First-principles data

When tetragonal Y₂Ge₂O₇ is calculated with r2SCAN with the gap of HSE06, with independent particles, the highest principal refractive index n_max (λ → ∞) is 1.82 and the single-oscillator energy E_0 is 11.3 eV.

When chalcopyrite AgGaS₂ [I4̄2d] is calculated with Boltzmann equation in r2SCAN, the relative coherence contribution to the lattice thermal conductivity at 300 K (BTE, r2SCAN) is 11.62 %, the κ_ph anisotropy ratio (max/min, 300 K, r2SCAN-BTE) is 1.19, the κ_lat along the lowest-conductivity axis (T = 300 K, BTE, r²SCAN) is 0.92 W m-1 K-1, the mean relative spectral width of the phonon modes at 300 K from Boltzmann transport theory at the r²SCAN level is 3.58 % and the isotropic average of the lattice thermal conductivity at 300 K at the r2SCAN level is 1.04 W m-1 K-1. Experimentally, it has a thermal conductivity of 0.015 W/(cm K) (chalcopyrite).

When alpha-NaFeO2-type SrHfN₂ is calculated with r²SCAN, the formation energy is -1.60 eV per atom.

We ran G0W0 from r2SCAN on RbScF4 [Cmcm] and found that its calculated minimum direct G0W0 band gap without excitonic effects is 11.51 eV.

We ran r2SCAN+rVV10 on linnaeite (Co₃S₄) and found that its density ρ is 4.86 g/cm^3, its decomposition energy ΔE_d (compound minus competing phases) is -41 meV atom⁻¹ and its E_coh is 4.43 eV per atom. Measurements on it find a density of 4.8 g/cm³ (linnaeite).

We ran Boltzmann equation in r2SCAN on orthorhombic PtAlO₄ [Cmmm] (temperature: 300) (remark: without scattering by electrons; metallic, and in good metals electrons carry most of the heat; the lattice part leaves out scattering by electrons, so may be too high) and found that its isotropic average of the lattice thermal conductivity at 300 K at the r2SCAN level is 63.9 W m-1 K-1, its κ_lat along the lowest-conductivity axis (T = 300 K, BTE, r²SCAN) is 27.55 W m-1 K-1 and its κ_ph anisotropy ratio (max/min, 300 K, r2SCAN-BTE) is 3.92.

We ran r2SCANh on triclinic ScMoO₄ [P1̄] (no spin) and found that its calculated smallest direct band-gap energy E_g,dir is 1.77 eV and its density ρ is 4.99 g/cm^3.

When Li6Sr5 [Cmmm] is calculated with GGA-PBEsol, the net magnetization is 0.00 Bohr magnetons per atom.

When the orthorhombic CaCu₁₀Zn₂(133) surface [Fmmm] is calculated with r²SCAN, the E_surf is 1.42 J/m2.

We ran r2SCAN+rVV10 on orthorhombic Zr₃SnO₈ [Fmm2] and found that its shear modulus G is 64 GPa and its modulus of elasticity is 174 GPa.

We ran TASK on orthorhombic Mg₂CdZn₂Se₅ [Imm2] and found that its calculated min. direct gap minus E_g (TASK mGGA) is 0.01 eV.

When tetragonal Li₂CdSnTe₄ [I4̄] is calculated with r²SCAN, the formation energy is -0.68 eV per atom.